## NiAl in Pm-3m, random substitution of aluminum by niobium, defect site fraction 6.1/100 overall, 12% on Al sites, FM initial guess, static ions, mean over x, y and z
r2SCAN + Kubo-Greenwood on PBEsol geometries results
remark: some moments ended antiparallel, which may not be the lowest order; this functional tends to overestimate metals' moments
spin-resolved residual resistivity for spin aligned with the starting magnetization: 150 uOhm cm
spin-down residual resistivity (spin antiparallel to the initial moments): 140 uOhm cm

## CoSi in P213, randomly placed interstitial C atoms, 6.2 per 100 lattice sites, begun with parallel moments, atoms at rest, averaged over directions
PBEsol + Kubo-Greenwood results
remark: not checked against measurements; unreliable and perhaps mostly an artifact, as the method gives even the perfect crystal a sizable resistivity; the host has few or slow carriers, so it may be off severalfold; the interstitials may not be on their most stable site; another site could change it twofold or more; a cell changed shape, which a film might not allow; not fully relaxed
spin-resolved residual resistivity for spin aligned with the starting magnetization: 740 uOhm cm
spin-down residual resistivity (spin antiparallel to the initial moments): 740 uOhm cm